Computed values

Within r²SCAN, a (110) slab of ScAg8Zn2 [#12] (11.9 Å thin film) is found to have a mean distance to the nearest neighbour of 2.739 Å, a distance between the film's outermost nuclei of 10.95 Å and a shortest distance between two atoms of 2.661 Å.